Computed values

Q: What does DFT (PBE) give for γ′-Cu₃Al(100) surface (4.2 Å thick film)?
A: The WF is 4.59 eV.

Task: estimate the DFT (PBEsol) result for the (001) surface of Cu3Zn2 [Immm] (6.7 Å film).
Answer: mean density of states in a window of roughly ±0.2 eV centred on EF 0.287 states/eV per atom

Task: estimate the DFT (PBE) result for Pb substituting for Ga in Sc2InGaO6 [R3] (1 in 4).
Answer: M_tot per cell 1 μB and largest local magnetic moment (spin contribution) 0.241 μB

Task: estimate the DFT (PBE) result for rhombohedral ordered Mg₀.₅Zn₀.₅O(112̄0) surface [R3m] (9.8 Å thick film).
Answer: EA 3.71 eV